Relaxed structures from a DFT study of Hf on W's site at the 1/2⟨111⟩ edge dislocation in W (Im-3m)

They can include metastable forms and reference structures, such as a clean host or a free molecule. Learned potentials proposed many of the starting structures, and made any amorphous part.

The defect in the dipole's cell (HfW608), relaxed in PBEsol with the first 428 atoms held:
609
Lattice="39.8148 0 0 0.4843 31.2347 -2.5757 0 0 7.7272" pbc="T T T"
W 0.711 15.689 -1.291
W 3.355 15.82 -1.294
W 6.01 15.929 -1.294
W 14.012 15.882 -1.284
W 8.679 15.984 -1.291
W 11.351 15.967 -1.287
W 27.293 19.743 -1.307
W 29.903 19.706 -1.28
W 32.508 19.807 -1.268
W 24.691 19.888 -1.308
W 22.074 20.048 -1.298
W 35.114 19.969 -1.275
W 37.748 20.111 -1.284
W 0.592 20.234 -1.29
W 19.429 20.182 -1.291
W 3.272 20.339 -1.292
W 16.762 20.297 -1.286
W 5.967 20.417 -1.292
W 11.377 20.444 -1.288
W 14.076 20.389 -1.286
W 8.672 20.455 -1.29
W 28.317 24.322 -1.302
W 25.301 24.433 -1.316
W 34.634 24.493 -1.264
W 22.467 24.559 -1.307
W 37.432 24.606 -1.277
W 0.388 24.712 -1.285
W 19.688 24.675 -1.297
W 3.152 24.807 -1.289
W 16.925 24.777 -1.291
W 5.909 24.88 -1.291
W 8.663 24.918 -1.29
W 11.415 24.911 -1.289
W 14.168 24.861 -1.289
W 28.538 28.661 -1.29
W 31.413 28.692 -1.287
W 25.661 28.755 -1.287
W 34.294 28.822 -1.287
W 22.781 28.905 -1.29
W 19.92 29.047 -1.291
W 37.164 28.962 -1.287
W 40.011 29.091 -1.287
W 3.028 29.21 -1.289
W 17.08 29.177 -1.29
W 5.849 29.31 -1.29
W 14.257 29.289 -1.29
W 8.653 29.368 -1.291
W 11.45 29.361 -1.29
W 31.744 24.36 -1.244
W 5.374 9.097 -0.057
W 7.901 9.272 -0.063
W 26.541 22.045 -0.076
W 0.574 0.068 -0.001
W 17.627 0.074 -0.002
W 3.426 0.197 -0.001
W 14.772 0.211 -0.003
W 6.273 0.311 -0.003
W 11.928 0.324 0
W 9.102 0.365 -0.002
W 34.573 4.195 0
W 37.372 4.295 -0.003
W 0.37 4.408 -0.006
W 3.21 4.536 -0.01
W 6.105 4.687 -0.01
W 12.079 4.715 -0.001
W 9.093 4.819 0
W 37.193 8.722 -0.002
W 39.901 8.827 -0.008
W 2.76 8.949 -0.023
W 10.375 9.293 0.041
W 37.052 13.234 0.002
W 39.701 13.363 0
W 2.523 13.502 -0.004
W 5.157 13.643 -0.005
W 7.801 13.742 -0.004
W 13.098 13.666 0.002
W 10.452 13.753 0
W 31.679 17.526 0.002
W 34.318 17.644 0.003
W 36.952 17.787 0.001
W 18.472 17.949 0.001
W 39.592 17.923 -0.003
W 2.43 18.047 -0.005
W 5.097 18.148 -0.005
W 15.82 18.071 0.002
W 7.779 18.21 -0.003
W 10.468 18.217 0
W 13.151 18.166 0.002
W 29.042 21.943 -0.008
W 23.981 22.227 -0.038
W 34.084 22.199 0.041
W 36.724 22.337 0.015
W 21.334 22.366 -0.014
W 18.644 22.481 -0.005
W 39.41 22.452 0.003
W 2.308 22.552 -0.002
W 5.031 22.632 -0.004
W 15.933 22.578 -0.001
W 7.758 22.681 -0.003
W 10.486 22.687 -0.001
W 13.212 22.651 0
W 27.516 26.477 0.012
W 30.499 26.459 -0.01
W 24.566 26.638 -0.007
W 33.462 26.607 0.008
W 21.699 26.785 -0.009
W 36.336 26.751 0.008
W 18.875 26.91 -0.005
W 39.164 26.873 0.003
W 2.158 26.983 0
W 16.072 27.02 -0.002
W 4.952 27.076 -0.002
W 7.733 27.134 -0.003
W 10.508 27.145 -0.002
W 13.285 27.104 -0.001
W 33.269 30.965 0
W 36.119 31.087 -0.002
W 38.972 31.217 -0.001
W 12.895 9.13 0.063
W 31.534 22.019 0.076
W 7.845 6.914 1.249
W 33.685 1.962 1.288
W 36.509 2.071 1.286
W 39.346 2.193 1.285
W 2.385 2.325 1.284
W 13.895 2.44 1.286
W 5.261 2.468 1.286
W 8.141 2.579 1.282
W 11.014 2.568 1.288
W 36.365 6.465 1.286
W 39.13 6.564 1.281
W 2.091 6.674 1.271
W 4.908 6.789 1.259
W 11.331 6.902 1.325
W 36.219 10.936 1.29
W 38.894 11.047 1.287
W 1.731 11.175 1.279
W 4.355 11.326 1.27
W 6.958 11.479 1.267
W 9.565 11.543 1.288
W 12.173 11.461 1.306
W 33.473 15.345 1.292
W 36.124 15.464 1.291
W 38.766 15.598 1.287
W 1.592 15.734 1.284
W 14.896 15.844 1.292
W 4.239 15.86 1.281
W 12.24 15.945 1.29
W 6.899 15.955 1.283
W 9.57 15.986 1.287
W 28.16 19.714 1.275
W 30.771 19.728 1.302
W 25.556 19.831 1.266
W 33.374 19.86 1.307
W 22.949 19.998 1.275
W 35.988 20.02 1.298
W 20.313 20.139 1.283
W 38.631 20.154 1.289
W 1.483 20.271 1.284
W 17.653 20.261 1.288
W 4.169 20.369 1.283
W 6.868 20.435 1.285
W 12.278 20.431 1.289
W 14.973 20.361 1.29
W 9.574 20.457 1.287
W 29.625 24.324 1.299
W 26.275 24.381 1.25
W 32.724 24.407 1.321
W 23.402 24.52 1.266
W 35.573 24.531 1.308
W 20.612 24.637 1.277
W 38.357 24.643 1.295
W 1.309 24.746 1.289
W 17.845 24.745 1.283
W 4.072 24.835 1.286
W 15.086 24.836 1.286
W 6.828 24.898 1.285
W 9.58 24.921 1.286
W 12.332 24.899 1.287
W 26.622 28.713 1.289
W 29.496 28.659 1.29
W 32.372 28.73 1.287
W 23.739 28.855 1.287
W 35.253 28.87 1.289
W 20.871 29.001 1.285
W 38.115 29.006 1.289
W 1.141 29.131 1.288
W 18.025 29.135 1.285
W 3.97 29.246 1.286
W 6.786 29.336 1.285
W 12.383 29.343 1.285
W 15.196 29.255 1.286
W 9.586 29.374 1.285
W 3.644 8.994 2.544
W 6.228 9.16 2.504
W 8.746 9.3 2.54
W 27.375 21.99 2.507
W 24.843 22.174 2.525
W 1.525 0.112 2.575
W 4.377 0.238 2.574
W 15.724 0.166 2.573
W 7.218 0.338 2.571
W 12.874 0.291 2.574
W 10.042 0.362 2.574
W 35.505 4.226 2.575
W 38.308 4.331 2.572
W 1.313 4.449 2.568
W 4.167 4.583 2.566
W 7.089 4.737 2.574
W 13.058 4.661 2.581
W 10.076 4.81 2.566
W 38.098 8.755 2.572
W 0.982 8.865 2.564
W 11.222 9.255 2.642
W 35.28 13.158 2.579
W 37.936 13.276 2.577
W 0.766 13.408 2.574
W 3.401 13.55 2.571
W 13.976 13.623 2.578
W 6.037 13.683 2.571
W 11.336 13.732 2.577
W 8.685 13.758 2.573
W 32.56 17.559 2.578
W 35.196 17.692 2.578
W 37.831 17.834 2.575
W 0.66 17.966 2.572
W 16.705 18.033 2.577
W 3.317 18.084 2.57
W 14.043 18.138 2.578
W 5.99 18.174 2.571
W 8.675 18.219 2.573
W 11.364 18.205 2.576
W 29.852 21.943 2.608
W 32.369 22.081 2.645
W 34.953 22.248 2.605
W 22.222 22.323 2.556
W 19.544 22.444 2.569
W 37.614 22.377 2.585
W 0.498 22.487 2.577
W 16.838 22.548 2.574
W 3.215 22.581 2.572
W 14.12 22.63 2.576
W 5.939 22.653 2.572
W 8.667 22.688 2.573
W 11.395 22.68 2.575
W 28.518 26.434 2.583
W 31.505 26.505 2.575
W 25.536 26.583 2.568
W 22.649 26.739 2.566
W 34.427 26.659 2.583
W 37.282 26.793 2.581
W 19.814 26.871 2.57
W 40.102 26.911 2.577
W 3.09 27.016 2.574
W 17.005 26.986 2.572
W 5.88 27.1 2.573
W 8.658 27.144 2.573
W 11.433 27.137 2.574
W 14.212 27.08 2.574
W 31.377 30.904 2.578
W 34.218 31.004 2.575
W 37.07 31.13 2.574
W 3.022 6.712 3.841
W 5.87 6.835 3.829
W 5.223 11.382 3.842
W 7.826 11.514 3.846
W 26.424 19.783 3.842
W 23.821 19.945 3.847
W 27.263 24.342 3.824
W 24.346 24.479 3.839
W 21.538 24.598 3.849
W 34.625 1.996 3.863
W 37.454 2.111 3.861
W 0.48 2.236 3.86
W 3.342 2.372 3.86
W 14.856 2.39 3.862
W 6.223 2.512 3.862
W 11.973 2.532 3.86
W 9.099 2.584 3.859
W 37.286 6.497 3.86
W 0.238 6.599 3.854
W 8.96 6.919 3.85
W 12.319 6.864 3.899
W 37.113 10.971 3.865
W 39.78 11.088 3.86
W 2.609 11.222 3.852
W 13.041 11.413 3.883
W 10.437 11.53 3.874
W 34.358 15.382 3.868
W 37.005 15.508 3.865
W 39.646 15.643 3.862
W 2.473 15.778 3.858
W 15.778 15.802 3.867
W 5.124 15.897 3.857
W 13.127 15.916 3.867
W 7.788 15.974 3.86
W 10.46 15.981 3.864
W 29.031 19.7 3.86
W 31.639 19.763 3.882
W 34.242 19.916 3.879
W 21.195 20.095 3.856
W 36.866 20.067 3.87
W 18.542 20.222 3.863
W 39.518 20.195 3.863
W 2.377 20.306 3.859
W 15.868 20.331 3.865
W 5.068 20.395 3.859
W 7.77 20.447 3.861
W 13.178 20.412 3.865
W 10.476 20.453 3.863
W 30.748 24.329 3.899
W 33.686 24.453 3.89
W 36.505 24.568 3.879
W 18.767 24.71 3.857
W 39.28 24.678 3.868
W 2.231 24.778 3.863
W 16.005 24.808 3.861
W 4.99 24.859 3.861
W 7.746 24.911 3.861
W 10.498 24.919 3.862
W 13.25 24.882 3.862
W 27.58 28.676 3.862
W 30.454 28.664 3.868
W 24.7 28.804 3.863
W 33.333 28.774 3.864
W 36.209 28.917 3.865
W 21.824 28.954 3.861
W 39.063 29.049 3.864
W 18.971 29.092 3.86
W 2.086 29.171 3.863
W 16.137 29.217 3.861
W 4.91 29.28 3.861
W 13.319 29.319 3.861
W 7.72 29.356 3.861
W 10.518 29.371 3.861
W 16.676 0.12 5.149
W 5.325 0.277 5.149
W 13.822 0.253 5.149
W 8.161 0.356 5.148
W 36.438 4.259 5.149
W 39.246 4.369 5.146
W 2.259 4.491 5.142
W 5.133 4.634 5.141
W 11.078 4.768 5.137
W 39.001 8.79 5.146
W 1.873 8.905 5.135
W 4.513 9.043 5.108
W 7.064 9.223 5.073
W 1.645 13.455 5.149
W 4.278 13.598 5.146
W 6.918 13.717 5.147
W 38.711 17.879 5.149
W 1.544 18.008 5.147
W 4.206 18.118 5.146
W 6.884 18.195 5.147
W 28.222 21.951 5.107
W 25.703 22.115 5.086
W 23.107 22.277 5.124
W 20.442 22.406 5.141
W 17.742 22.515 5.148
W 4.122 22.608 5.147
W 6.848 22.669 5.148
W 29.501 26.424 5.149
W 23.604 26.691 5.143
W 20.755 26.829 5.144
W 17.939 26.949 5.147
W 6.806 27.119 5.148
W 9.583 27.148 5.149
W 15.141 27.052 5.149
W 39.438 0.025 5.15
W 2.475 0.155 5.151
W 10.984 0.347 5.151
W 14.028 4.606 5.156
W 8.095 4.783 5.159
W 36.287 8.69 5.151
W 12.057 9.2 5.225
W 9.556 9.3 5.156
W 36.167 13.195 5.154
W 38.819 13.319 5.152
W 12.218 13.703 5.154
W 9.568 13.762 5.15
W 33.439 17.599 5.154
W 36.074 17.739 5.153
W 17.589 17.992 5.153
W 14.932 18.106 5.154
W 9.572 18.221 5.15
W 12.259 18.189 5.153
W 30.696 21.97 5.212
W 33.223 22.145 5.207
W 35.836 22.293 5.172
W 38.511 22.415 5.157
W 1.403 22.52 5.151
W 15.027 22.606 5.151
W 9.577 22.69 5.15
W 12.304 22.668 5.151
W 26.515 26.529 5.15
W 32.489 26.555 5.159
W 35.384 26.706 5.16
W 38.225 26.834 5.155
W 1.223 26.947 5.152
W 4.022 27.047 5.15
W 12.358 27.123 5.15
W 32.322 30.931 5.152
W 35.168 31.045 5.15
W 38.021 31.173 5.15
W 35.567 2.032 6.438
W 38.399 2.151 6.436
W 1.431 2.28 6.436
W 4.301 2.42 6.437
W 12.933 2.49 6.436
W 7.182 2.55 6.436
W 10.057 2.582 6.439
W 35.444 6.435 6.438
W 38.208 6.53 6.435
W 1.163 6.636 6.426
W 3.961 6.749 6.413
W 6.849 6.882 6.393
W 35.324 10.903 6.442
W 38.005 11.008 6.439
W 0.849 11.131 6.433
W 3.483 11.273 6.424
W 6.089 11.435 6.417
W 8.694 11.537 6.429
W 35.241 15.422 6.443
W 37.886 15.553 6.44
W 13.293 6.811 6.466
W 10.273 6.922 6.451
W 11.304 11.501 6.455
W 16.658 15.759 -1.285
W 26.239 4.118 0.001
W 29.016 4.092 0.001
W 31.791 4.122 0.001
W 23.45 4.185 -0.003
W 20.652 4.29 0
W 17.836 4.413 0.004
W 14.99 4.553 0.006
W 23.552 8.638 -0.032
W 26.297 8.575 -0.01
W 29.026 8.553 -0.007
W 31.749 8.574 0.001
W 34.476 8.634 0.001
W 20.845 8.729 0.001
W 18.151 8.838 0.01
W 15.488 8.968 0.025
W 29.027 13.025 0
W 31.714 13.049 0.002
W 23.66 13.146 -0.008
W 26.338 13.057 -0.002
W 34.391 13.125 0.003
W 21.004 13.258 -0.007
W 18.361 13.387 -0.002
W 15.73 13.528 0.002
W 26.379 17.541 -0.005
W 29.029 17.483 -0.001
W 23.743 17.67 -0.005
W 21.111 17.814 -0.002
W 27.611 30.895 -0.001
W 30.435 30.886 0.002
W 24.773 30.99 0.001
W 21.919 31.122 0.001
W 25.277 1.923 1.288
W 28.078 1.87 1.288
W 30.877 1.886 1.288
W 22.456 2.024 1.288
W 19.62 2.15 1.289
W 16.769 2.289 1.288
W 25.361 6.329 1.269
W 28.106 6.321 1.284
W 30.853 6.332 1.288
W 22.584 6.43 1.287
W 33.607 6.383 1.288
W 19.82 6.527 1.29
W 17.056 6.646 1.301
W 14.246 6.764 1.31
W 28.126 10.794 1.283
W 30.828 10.797 1.288
W 33.53 10.848 1.29
W 22.724 10.92 1.282
W 25.429 10.863 1.267
W 20.048 11.029 1.285
W 17.399 11.149 1.294
W 14.774 11.3 1.302
W 25.47 15.331 1.282
W 28.136 15.264 1.285
W 30.809 15.271 1.289
W 22.817 15.446 1.282
W 20.176 15.58 1.286
W 17.538 15.714 1.29
W 18.579 0.027 2.574
W 27.17 4.099 2.578
W 29.94 4.096 2.576
W 32.717 4.142 2.576
W 24.384 4.154 2.575
W 21.584 4.252 2.574
W 18.778 4.371 2.579
W 15.944 4.504 2.583
Hf 24.477 8.611 2.573
W 27.241 8.563 2.574
W 29.93 8.555 2.574
W 32.661 8.59 2.576
W 21.719 8.698 2.576
W 35.381 8.661 2.577
W 19.05 8.8 2.582
W 16.371 8.921 2.594
W 13.753 9.071 2.625
W 27.237 13.046 2.576
W 29.923 13.027 2.577
W 24.553 13.116 2.571
W 32.608 13.069 2.578
W 21.886 13.22 2.568
W 19.241 13.341 2.573
W 16.607 13.48 2.577
W 27.261 17.513 2.572
W 29.912 17.485 2.576
W 24.62 17.622 2.571
W 21.988 17.767 2.573
W 19.353 17.905 2.576
W 28.554 30.88 2.577
W 25.721 30.951 2.575
W 22.871 31.077 2.577
W 20.014 31.214 2.575
W 26.213 1.897 3.865
W 29.013 1.866 3.864
W 31.811 1.905 3.864
W 23.399 1.987 3.864
W 20.569 2.108 3.865
W 17.722 2.242 3.864
W 26.271 6.338 3.864
W 29.024 6.315 3.865
W 31.77 6.345 3.863
W 23.496 6.376 3.882
W 34.526 6.407 3.863
W 20.742 6.495 3.87
W 17.981 6.606 3.873
W 15.191 6.724 3.884
W 26.322 10.82 3.862
W 29.029 10.794 3.864
W 31.73 10.808 3.863
W 23.613 10.915 3.875
W 34.428 10.874 3.866
W 20.937 10.988 3.864
W 18.281 11.106 3.867
W 15.647 11.247 3.875
W 26.358 15.302 3.859
W 29.029 15.26 3.862
W 31.699 15.289 3.866
W 23.7 15.404 3.858
W 21.057 15.532 3.86
W 18.418 15.669 3.864
W 22.776 13.175 5.145
W 20.122 13.298 5.148
W 28.145 17.492 5.149
W 25.499 17.58 5.147
W 22.866 17.717 5.147
W 26.667 30.919 5.15
W 25.316 4.132 5.153
W 28.092 4.092 5.154
W 30.866 4.106 5.153
W 22.522 4.222 5.151
W 33.644 4.167 5.151
W 19.716 4.331 5.153
W 16.893 4.458 5.158
W 25.401 8.591 5.178
W 28.12 8.556 5.15
W 30.842 8.562 5.15
W 33.566 8.611 5.153
W 22.659 8.666 5.157
W 19.945 8.764 5.161
W 17.261 8.878 5.163
W 14.614 9.017 5.188
W 28.131 13.032 5.153
W 30.82 13.036 5.153
W 25.45 13.086 5.151
W 33.5 13.094 5.154
W 17.484 13.432 5.151
W 14.854 13.577 5.154
W 30.797 17.501 5.153
W 20.232 17.862 5.151
W 29.495 30.875 5.152
W 23.823 31.031 5.153
W 20.967 31.168 5.151
W 27.148 1.878 6.439
W 29.945 1.873 6.441
W 32.748 1.931 6.44
W 24.338 1.955 6.44
W 21.512 2.062 6.44
W 18.673 2.195 6.44
W 15.813 2.338 6.439
W 27.192 6.325 6.435
W 29.937 6.323 6.438
W 24.429 6.374 6.439
W 32.689 6.362 6.44
W 21.66 6.46 6.444
W 18.902 6.568 6.447
W 27.228 10.805 6.434
W 29.928 10.79 6.438
W 32.631 10.826 6.441
W 24.52 10.863 6.435
W 21.826 10.954 6.439
W 19.164 11.064 6.441
W 16.521 11.196 6.448
W 27.248 15.282 6.436
W 29.919 15.261 6.441
W 32.587 15.315 6.443
W 24.584 15.363 6.433
W 21.936 15.49 6.434
W 19.297 15.624 6.438
W 16.126 6.685 6.457
W 13.905 11.357 6.458

The defect in the perfect supercell (HfW215), relaxed in PBEsol with the first 40 atoms held:
216
Lattice="21.8559 0 0 10.9279 20.0759 3.8636 0 0 7.7272" pbc="T T T"
W 13.66 0 0
W 14.571 0 2.576
W 14.571 8.923 2.576
W 9.107 13.384 2.576
W 11.839 13.384 2.576
W 14.571 13.384 2.576
W 17.303 13.384 2.576
W 13.66 2.231 3.864
W 13.66 6.692 3.864
W 13.66 11.153 3.864
W 21.856 15.615 3.864
W 24.588 15.615 3.864
W 27.32 15.615 3.864
W 12.749 0 5.152
W 12.749 8.923 5.152
W 10.017 13.384 5.152
W 12.749 13.384 5.152
W 15.481 13.384 5.152
W 18.213 13.384 5.152
W 23.677 17.845 5.152
W 26.409 17.845 5.152
W 11.839 11.153 6.439
W 14.571 11.153 6.439
W 20.035 15.615 6.439
W 22.767 15.615 6.439
W 25.499 15.615 6.439
W 28.231 15.615 6.439
W 13.66 8.923 7.727
W 10.928 13.384 7.727
W 13.66 13.384 7.727
W 16.392 13.384 7.727
W 24.588 17.845 7.727
W 12.749 11.153 9.015
W 15.481 11.153 9.015
W 20.945 15.615 9.015
W 23.677 15.615 9.015
W 26.409 15.615 9.015
W 29.141 15.615 9.015
W 22.767 17.845 10.303
W 25.499 17.845 10.303
W 10.93 -0.001 0
W 16.391 -0.001 0.001
W 19.122 -0.002 0
W 1.81 2.199 1.307
W 4.56 2.224 1.29
W 7.294 2.223 1.29
W 10.02 2.231 1.287
W 12.751 2.23 1.288
W 15.48 2.23 1.289
W 18.211 2.23 1.289
W 20.939 2.227 1.292
W 4.559 6.699 1.29
W 7.294 6.699 1.29
W 12.751 6.693 1.288
W 15.48 6.693 1.289
W 18.211 6.694 1.29
W 20.938 6.697 1.292
W 23.665 6.724 1.307
W 0.91 -0.001 2.575
W 11.84 0 2.576
W 17.301 -0.001 2.576
W 3.662 4.462 2.607
W 6.385 4.461 2.576
W 9.111 4.461 2.575
W 11.84 4.461 2.576
W 14.57 4.461 2.577
W 17.301 4.461 2.576
W 20.028 4.462 2.583
W 22.763 4.463 2.584
W 6.378 8.928 2.579
W 9.11 8.925 2.577
W 11.84 8.923 2.576
W 17.301 8.924 2.576
W 20.032 8.927 2.575
W 22.765 8.925 2.574
W 25.504 8.931 2.579
W 22.767 13.386 2.576
W 25.498 13.387 2.575
W 28.231 13.386 2.576
W 2.732 2.222 3.865
W 5.475 2.224 3.862
W 8.201 2.228 3.863
W 10.93 2.23 3.864
W 16.39 2.23 3.865
W 19.12 2.229 3.866
W 21.846 2.224 3.868
W 5.475 6.699 3.861
W 8.201 6.694 3.863
W 10.93 6.692 3.864
W 16.39 6.692 3.865
W 19.12 6.695 3.865
W 21.846 6.699 3.867
W 24.589 6.702 3.865
W 8.198 11.155 3.864
W 10.93 11.154 3.864
W 16.391 11.154 3.864
W 19.122 11.156 3.863
W 21.854 11.159 3.864
W 24.588 11.154 3.864
W 27.322 11.158 3.864
W 10.928 15.613 3.864
W 13.66 15.613 3.864
W 16.392 15.613 3.864
W 19.124 15.614 3.864
W 30.052 15.614 3.863
W 13.66 20.066 3.865
W 16.398 20.069 3.868
W 19.127 20.073 3.864
W 4.559 4.461 5.146
W 7.293 4.461 5.145
W 23.66 4.461 5.122
W 20.942 8.928 5.149
W 23.672 8.932 5.148
W 4.555 -0.002 5.154
W 10.02 -0.001 5.151
W 15.48 0 5.152
W 10.019 4.462 5.152
W 12.751 4.462 5.152
W 15.481 4.462 5.152
W 18.21 4.462 5.154
W 20.936 4.462 5.153
W 7.288 8.926 5.153
W 10.019 8.924 5.152
W 15.481 8.923 5.152
W 18.21 8.926 5.151
W 26.411 8.925 5.154
W 7.286 13.386 5.152
W 20.945 13.386 5.151
W 23.678 13.387 5.152
W 26.409 13.386 5.152
W 10.017 17.844 5.152
W 12.75 17.843 5.152
W 15.483 17.842 5.152
W 18.216 17.842 5.152
W 20.947 17.844 5.152
W 29.14 17.844 5.152
W 3.656 2.199 6.423
W 6.383 2.227 6.437
W 9.11 2.229 6.439
W 11.84 2.23 6.439
W 14.57 2.23 6.439
W 17.301 2.231 6.441
W 20.027 2.224 6.438
W 22.762 2.224 6.439
W 6.382 6.696 6.437
W 9.11 6.693 6.439
W 11.84 6.692 6.439
W 14.57 6.693 6.44
W 17.301 6.692 6.441
W 20.027 6.7 6.438
W 22.761 6.699 6.439
W 25.511 6.725 6.422
W 6.375 11.155 6.439
W 9.108 11.155 6.44
W 17.301 11.155 6.439
W 20.032 11.157 6.44
W 22.765 11.158 6.439
W 25.499 11.156 6.439
W 9.106 15.614 6.439
W 11.839 15.613 6.44
W 14.57 15.612 6.439
W 17.303 15.614 6.44
W 14.576 20.068 6.444
W 17.307 20.071 6.442
W 20.038 20.073 6.441
W 30.96 20.073 6.439
Hf 2.733 4.462 7.728
W 5.507 4.461 7.728
W 8.198 4.462 7.726
W 10.933 4.461 7.727
W 13.66 4.461 7.728
W 16.388 4.462 7.728
W 19.123 4.462 7.73
W 21.814 4.463 7.728
W 5.47 8.93 7.731
W 8.199 8.925 7.728
W 10.93 8.923 7.727
W 16.391 8.924 7.728
W 19.121 8.926 7.728
W 21.851 8.931 7.724
W 24.588 8.933 7.728
W 8.196 13.385 7.728
W 19.124 13.385 7.727
W 21.856 13.386 7.727
W 24.588 13.386 7.727
W 27.32 13.386 7.727
W 10.927 17.841 7.728
W 13.661 17.845 7.728
W 16.394 17.84 7.728
W 19.126 17.843 7.728
W 21.857 17.845 7.728
W 27.319 17.845 7.727
W 30.05 17.844 7.727
W 10.02 6.692 9.014
W 7.288 11.157 9.015
W 10.019 11.155 9.015
W 18.212 11.155 9.015
W 20.945 11.155 9.016
W 23.677 11.156 9.015
W 26.41 11.157 9.016
W 10.017 15.614 9.015
W 12.75 15.613 9.016
W 15.482 15.614 9.015
W 18.214 15.613 9.016
W 12.745 20.069 9.013
W 18.216 20.073 9.017
W 29.138 20.074 9.015
W 31.87 20.071 9.013
W 20.034 13.386 10.302
W 11.838 17.842 10.303
W 14.571 17.843 10.303
W 17.303 17.844 10.303
W 20.036 17.844 10.303
W 28.229 17.844 10.303
W 30.96 17.842 10.303
W 10.922 20.069 11.589
